Calculations on CaNiBN (No. 129) (on the lattice of LaNiBN) with PBEsol yield a mean NN distance of 1.838 Å and a mean distance between the calcium site and the 13 closest atoms of 2.860 Å.